First-principles data

optB88-vdW predicts that SbGa<sub>3</sub>S<sub>4</sub>Te<sub>2</sub> (Cm, no. 8) has a calculated electronic band gap of 0.80 eV.
TASK predicts that Ta<sub>3</sub>Cu<sub>5</sub> (P4/mmm, no. 123) (+2.4% biaxial strain in the (001) plane, other dimensions held) has a calculated electronic band gap of 0.00 eV.